The (010) face of cesium metavanadate (CsVO3) (Pbcm) (6.1 Å thin film) was studied in PBEsol, where its IP equals 5.97 eV.
As substituting for Li (site 1 of 3) in Li7TaO6 (R3) (1 in 14) was studied in optB88-vdW (remark: doubtful: it includes the strain energy of another functional's geometry), where its substitution energy E_sub equals 5.92 eV.